{"compound": "Cs₂SeI₄", "space_group": "I4/mmm, #139", "method": "r2SCAN+rVV10", "mean electron effective mass [electron masses]": 0.56}
{"compound": "ZnAu2I4", "space_group": "I-42m", "method": "r2SCAN+rVV10", "mean electron effective mass [electron masses]": 0.20}
{"compound": "LaAtCl₂", "space_group": "P2₁/m, #11", "method": "r2SCAN+rVV10", "mean electron effective mass [electron masses]": 34.00}
{"compound": "La₂ZnS₄", "space_group": "Pnma, #62", "method": "r2SCAN+rVV10", "mean electron effective mass [electron masses]": 1.20}
{"compound": "RbTlGa2I4", "space_group": "P2/m", "method": "r2SCAN+rVV10", "mean electron effective mass [electron masses]": 0.33}
{"compound": "Sn₃GeSe₄", "space_group": "Pmn2₁, #31", "method": "r2SCAN+rVV10", "mean electron effective mass [electron masses]": 0.29}
{"compound": "SrPbTeO6", "space_group": "P-31c", "method": "DFT (r2SCAN)", "mean electron effective mass [electron masses]": 0.47}
{"compound": "Bi₃Se₄Br", "space_group": "C2/m, #12", "method": "r2SCAN+rVV10", "mean electron effective mass [electron masses]": 0.41}
{"compound": "PdTeI₂", "space_group": "P1̄, #2", "method": "r2SCAN+rVV10", "mean electron effective mass [electron masses]": 0.42}
{"compound": "CaB₅O₇F₃", "space_group": "Cmc2₁, #36", "method": "DFT (r2SCAN)", "mean electron effective mass [electron masses]": 0.64}
{"compound": "NaPmMgBr₆", "space_group": "P3̄1c, #163", "method": "r2SCAN+rVV10", "mean electron effective mass [electron masses]": 2.30}
{"compound": "Ba₂CeGaS₅", "space_group": "Cmc2₁, #36", "method": "r2SCAN+rVV10", "mean electron effective mass [electron masses]": 0.56}
{"compound": "Cu2GeS3", "space_group": "Imm2", "method": "HSE06 + SOC", "mean electron effective mass [electron masses]": 0.32}
{"compound": "Ba₂(C₂HO₄)₂(C₂O₄)·2H₂O", "space_group": "P2₁/c, #14", "method": "r2SCAN+rVV10", "mean electron effective mass [electron masses]": 3.80}
{"compound": "BaMnO(BO₃)", "space_group": "Pnma, #62", "method": "r2SCAN+U", "mean electron effective mass [electron masses]": 5.70}
{"compound": "Fr₂LiCeI₆", "space_group": "Fm3̄m, #225", "method": "r2SCAN+U", "mean electron effective mass [electron masses]": 31.00}